{"formula": "L10 CuAu", "sg": "P4/mmm", "case": "r²SCAN geometry", "xc": "r2SCAN + SOC", "remark": "the lattice has imaginary phonons at 295 K in one or more functionals", "Sharvin conductance per unit area through the (001) plane [×10¹⁵ S/m²]": 0.861, "Sharvin conductance per unit area through the (100) plane [×10¹⁵ S/m²]": 0.949, "Sharvin conductance per unit area through the (110) plane [×10¹⁵ S/m²]": 0.900, "Sharvin conductance per unit area through the (101) plane [×10¹⁵ S/m²]": 0.883, "Sharvin conductance per unit area through the (111) plane [×10¹⁵ S/m²]": 0.926}
{"formula": "clean (100) surface of silicon with p(2×2) ordering of buckled dimers", "case": "surface Si atom (bonded to 3 Si, and to Hf of the adsorbate; 0.2 Å below the adsorbate-free surface's top heavy atom; one of 2 alike) beside reacted HfCl4 (split into Cl2Hf (on Si) and 2 × Cl (on Si)), surface coverage 0.85 nm⁻²", "xc": "r2SCAN+rVV10", "remark": "other products may be lower", "d_min(Si–Si) [angstrom]": 2.37, "longest Si–Si bond length [angstrom]": 2.43, "length of the Si-Hf bond to the adsorbed species [angstrom]": 2.64}
{"formula": "gas-phase reaction MoF3 → MoF2 + F", "xc": "rev-vdW-DF2//PBE0-D3(BJ)", "reaction enthalpy at 298 K [kJ/mol]": 568.0}
{"formula": "chlorotrimethylsilane on the bare RuO₂(110) surface", "case": "coverage 0.85 × 10¹⁴ cm⁻², molecular state", "xc": "vdW-DF2", "remark": "the same calculation in r2SCAN+rVV10 missed its lab check; at best metastable, as a reacted form is lower in r2SCAN+rVV10", "E_ads (negative for stable adsorption) [eV]": -1.06}
{"formula": "the aqueous cleavage of the Si-C bond of Si(OSiH3)3-CH3 (a cluster model of a low-k organosilicate) by HF2⁻", "case": "3 further explicit waters, etchant at 1 mol/L, associative path", "xc": "DLPNO-CCSD(T)/CBS//B3LYP-D4 plus ωB97M-V/SMD solvation", "remark": "this method missed its lab check; the change with temperature is unreliable", "log10(k_Eyring/s⁻¹) per bond at 80 °C with 1 mol/L etchant": -13.6}
{"formula": "the gas-phase ion-pair formation e⁻ + CoH(CO) → Co(CO)⁺ + H⁻ + e⁻", "xc": "PBE0-D3(BJ)//ωB97X-D3(BJ)", "remark": "not checked against measurements", "minimum energy thermochemically required for the reaction at 0 K [eV]": 9.20}
{"formula": "adsorbed layer of CH₃O on Si-terminated CoSi₂(111)", "case": "1.12 nm² surface supercell", "xc": "RPBE//rev-vdW-DF2", "remark": "not checked against measurements; the surface itself rearranges; at best metastable in rev-vdW-DF2; may be far too high, as forms that rebuild the surface were set aside", "ΔEf per adsorbate at θ = 13.5 nm⁻² (ref. CH₄(g), H₂O(g), H₂(g)) [eV]": 2.22}
{"formula": "interstitial O near the interface of SiO2 on Si3N4", "case": "2.9 Å into the amorphous Si3N4 from interface 1, bonded to 2 Si at charge +1, bonded to 2 Si at charge -2", "xc": "HSE", "remark": "one site in one model; shallow levels aren't counted; includes a wider rearrangement of the stack", "stable defect charge at EF − EV = 0, with EV that of a-Si₃N₄ [e]": 1, "equilibrium charge state at EF = EC in a-Si₃N₄ [e]": -2}